Crystal, Space group, System, Theory, Migration barrier in all three directions by its own sites alone [eV]
MgCdTe₂, Pmc2₁, "Mg vacancy migration, ion charge: 2, path: the easiest that leads in all three directions", r2SCAN+rVV10 on a learned potential's paths, 1.98